Calculated properties

double perovskite Mn$_{2}$FeSbO$_{6}$, at a temperature of 600 K / r2SCAN+U / cubic forces at classical thermal displacements percent of harmonic: 21 / four phonon percent of heat carrying phonons scattering: 30 / tunnelling percent of conductivity: 45
Ba5Bi2O10 in Cc, at 300 K / r2SCAN meta-GGA / cubic forces at classical thermal displacements percent of harmonic: 18 / four phonon percent of heat carrying phonons scattering: 19 / tunnelling percent of conductivity: 53
BeTe in F-43m, at 300 K / r2SCAN meta-GGA / cubic forces at classical thermal displacements percent of harmonic: 17 / four phonon percent of heat carrying phonons scattering: 10 / tunnelling percent of conductivity: 0.00
ErSCl in Pmmn, at a temperature of 300 K / r2SCAN+rVV10 / cubic forces at classical thermal displacements percent of harmonic: 19 / four phonon percent of heat carrying phonons scattering: 17 / tunnelling percent of conductivity: 2
AsS$_{2}$ in P2$_{1}$, at a temperature of 600 K / r2SCAN+rVV10 / cubic forces at classical thermal displacements percent of harmonic: 23 / four phonon percent of heat carrying phonons scattering: 12 / tunnelling percent of conductivity: 17
Na$_{6}$MnTe$_{4}$ in P6$_{3}$mc, at a temperature of 300 K / r2SCAN+rVV10 / cubic forces at classical thermal displacements percent of harmonic: 28 / four phonon percent of heat carrying phonons scattering: 18 / tunnelling percent of conductivity: 25
ZnPdF6 in R-3, at 300 K / r2SCAN meta-GGA / cubic forces at classical thermal displacements percent of harmonic: 17 / four phonon percent of heat carrying phonons scattering: 9 / tunnelling percent of conductivity: 4
TaO$_{2}$ (tantalum dioxide) in I4$_{1}$/a, at a temperature of 300 K / r2SCAN meta-GGA / cubic forces at classical thermal displacements percent of harmonic: 15 / four phonon percent of heat carrying phonons scattering: 3 / tunnelling percent of conductivity: 7
Ta$_{2}$RuPtSn$_{2}$ in I$\bar{4}$2d, at a temperature of 300 K / r2SCAN meta-GGA / cubic forces at classical thermal displacements percent of harmonic: 12 / four phonon percent of heat carrying phonons scattering: 3 / tunnelling percent of conductivity: 2
Al$_{4}$SnO$_{7}$ in Pmn2$_{1}$, at a temperature of 600 K / r2SCAN meta-GGA / cubic forces at classical thermal displacements percent of harmonic: 20 / four phonon percent of heat carrying phonons scattering: 15 / tunnelling percent of conductivity: 15
Mg$_{2}$Al$_{2}$Te$_{2}$Se$_{3}$ in P$\bar{3}$m1, at a temperature of 300 K / r2SCAN+rVV10 / cubic forces at classical thermal displacements percent of harmonic: 20 / four phonon percent of heat carrying phonons scattering: 10 / tunnelling percent of conductivity: 4
RbPt$_{2}$S$_{3}$ in R$\bar{3}$m, at a temperature of 600 K / r2SCAN meta-GGA / cubic forces at classical thermal displacements percent of harmonic: 23 / four phonon percent of heat carrying phonons scattering: 23 / tunnelling percent of conductivity: 13